Computed values

DFT (r2SCAN) gives ordered Ga0.8Al0.2As0.4Sb0.6 in Cm, no. 8 a lattice parameter a of 13.94 Å, a length of lattice vector b of 4.212 Å and a lattice parameter c of 10.32 Å.

r2SCAN+D3(BJ) predicts that WSTe in Pm, no. 6 has a lattice parameter a of 5.752 Å, a length of lattice vector b of 3.357 Å, a lattice parameter c of 7.342 Å, a density ρ of 8.724 g/cm³, an avg. NN distance r_NN of 2.505 Å and a lattice angle β of the conventional cell of 112.7 °.

DFT (r2SCAN) predicts that the point defect Br_Se in ordered Mg0.5Cd0.5Se in P-4m2, no. 115 (1/16 substitution) has a lattice parameter a of 4.305 Å, a lattice parameter c of 6.052 Å, an average distance from the impurity site to the 4 nearest atoms of 2.867 Å and an atomic volume change ΔΩ/Ω_0 of 1.886 %.

DFT (PBEsol) gives a (100)-oriented slab of YMnPdSi2 (~8 Å thick) a lattice parameter a of 4.006 Å, a length of lattice vector b of 9.794 Å, an avg. NN distance r_NN of 2.489 Å and a vertical height h between the lowest and highest atoms of 6.355 Å.

DFT (PBEsol) predicts that a (010)-oriented slab of TaIr2 (~12 Å thick) has a lattice parameter a of 3.854 Å, a length of lattice vector b of 3.910 Å, an avg. NN distance r_NN of 2.710 Å and a vertical height h between the lowest and highest atoms of 9.813 Å.

DFT (r2SCAN) gives Hf2NbWC4 in C2/m, no. 12 a lattice parameter a of 10.64 Å, a length of lattice vector b of 3.186 Å, a lattice parameter c of 5.517 Å, a density ρ of 12.28 g/cm³, an avg. NN distance r_NN of 2.235 Å and a lattice angle β of the conventional cell of 99.92 °.

DFT (r2SCAN) gives the point defect Hg_Na in Na2AgP in Cmcm, no. 63 (1/16 substitution) a lattice parameter a of 8.620 Å, a length of lattice vector b of 7.102 Å, a lattice parameter c of 5.602 Å, an average distance from the impurity site to the 15 nearest atoms of 3.309 Å and an atomic volume change ΔΩ/Ω_0 of -0.084 %.

DFT (PBEsol) gives MnPdAl2 in P4/mmm a lattice parameter a of 2.826 Å, a lattice parameter c of 6.718 Å, a density ρ of 6.665 g/cm³, an avg. NN distance r_NN of 2.591 Å and a shortest interatomic contact of 2.571 Å.

DFT (r2SCAN) gives V5Se4 in I4/m a lattice parameter a of 9.261 Å and a lattice parameter c of 3.344 Å.

DFT (r2SCAN) predicts that Li5HF4 in R-3m, no. 166 has a lattice parameter a of 2.823 Å and a lattice parameter c of 34.69 Å.

DFT (r2SCAN) predicts that the point defect In_Al in C54 RuAl2 (1/32 substitution) has a lattice parameter a of 4.724 Å, a length of lattice vector b of 8.010 Å, a lattice parameter c of 8.809 Å, an average distance from the impurity site to the 10 nearest atoms of 2.719 Å and an atomic volume change ΔΩ/Ω_0 of 1.066 %.

hybrid DFT (HSE06) predicts that ordered Cd0.625Hg0.375Te in P-4, no. 81 has a lattice parameter a of 6.562 Å and a lattice parameter c of 13.13 Å.

DFT (r2SCAN) gives the point defect Hf_Sc in LaScB2O6 in R-3, no. 148 (1/4 substitution) a lattice parameter a of 5.000 Å, a lattice parameter c of 16.55 Å, an average distance from the impurity site to the 6 nearest atoms of 2.097 Å and an atomic volume change ΔΩ/Ω_0 of 1.112 %.

DFT (r2SCAN) predicts that NiAs-type IrSn in P63/mmc has a lattice parameter a of 3.988 Å and a lattice parameter c of 5.636 Å. Experimentally, it has a = 3.988, c = 5.567 Å (NiAs type, 298 K).

DFT (r2SCAN) predicts that the point defect S_P (next to 1 Ga and 3 In) in In5Ga2P2As5 in Cm, no. 8 (1/6 substitution) has a lattice parameter a of 7.287 Å, a length of lattice vector b of 4.201 Å, a lattice parameter c of 24.12 Å, an average distance from the impurity site to the 4 nearest atoms of 2.606 Å and an atomic volume change ΔΩ/Ω_0 of 0.657 %.

DFT (r2SCAN) predicts that Ge substituting for C in SrMgC2O6 in R-3 (1 in 8) has a lattice parameter a of 4.968 Å, a lattice parameter c of 16.49 Å, an average distance from the impurity site to the 3 nearest atoms of 1.679 Å and an atomic volume change ΔΩ/Ω_0 of 2.474 %.

DFT (r2SCAN) gives Ti6Co5Cu in Immm, no. 71 a lattice parameter a of 4.246 Å, a length of lattice vector b of 6.003 Å and a lattice parameter c of 12.74 Å.

DFT (r2SCAN) gives the point defect Sb_Si in Ta4SiSe8 in F-43m, no. 216 (1/4 substitution) a lattice parameter a of 10.47 Å, an average distance from the impurity site to the 4 nearest atoms of 2.739 Å and an atomic volume change ΔΩ/Ω_0 of 1.917 %.

DFT (r2SCAN) gives Ga5AlP6 in P-4m2, no. 115 a lattice parameter a of 3.859 Å and a lattice parameter c of 16.36 Å.

r2SCAN+D3(BJ) gives NbW3Se8 in Pmm2 a lattice parameter a of 3.340 Å, a length of lattice vector b of 12.94 Å and a lattice parameter c of 5.784 Å.

DFT (r2SCAN) predicts that Fe substituting for Cd in wurtzite CdSe in P63mc (1 in 18) has a lattice parameter a of 4.321 Å, a lattice parameter c of 7.054 Å, an average distance from the impurity site to the 4 nearest atoms of 2.477 Å and an atomic volume change ΔΩ/Ω_0 of -1.191 %.

hybrid DFT (HSE06) gives Tl2HgSnS4 in C2 a lattice parameter a of 10.28 Å, a length of lattice vector b of 8.327 Å, a lattice parameter c of 6.901 Å, a density ρ of 6.268 g/cm³, an avg. NN distance r_NN of 2.573 Å and a mean interatomic distance between mercury and its 2 nearest neighbouring atoms of 2.377 Å. Measurements on Tl2HgSnS4 (tetragonal, I-42m) find a density of 6.876 g/cm³ (calculated from X-ray cell).

hybrid DFT (HSE06) gives Cs5CuSb2 in R-3m a lattice parameter a of 6.500 Å, a lattice parameter c of 29.82 Å, a density ρ of 4.435 g/cm³, an avg. NN distance r_NN of 3.378 Å and a shortest interatomic contact of 2.519 Å.

DFT (r2SCAN) predicts that TiNbGe2Si2 in C2, no. 5 has a lattice parameter a of 4.899 Å, a length of lattice vector b of 8.515 Å, a lattice parameter c of 4.993 Å, a density ρ of 6.255 g/cm³, an avg. NN distance r_NN of 2.581 Å and a lattice angle β of the conventional cell of 119.3 °.